Calculated properties

Formula	Case	Functional	Remark	Change in adsorption energy relative to the clean surface (positive = weaker binding) [eV]
adsorbed AlH(CH3)2 on RhAl(110) (mixed Al/Rh termination, PF3 precoverage 3.0 nm⁻²)	supercell area of 1.01 nm²	r²SCAN+rVV10//rev-vdW-DF2	the same calculation in rev-vdW-DF2 missed its lab check on clean surfaces; a bond is so stretched that an adsorbate may be little more than its pieces	0.19